Calculated properties

Sr3Ca2Bi2O2 in P-4m2
functional: vdW-DF-cx
volume: 26.6 Å³ per atom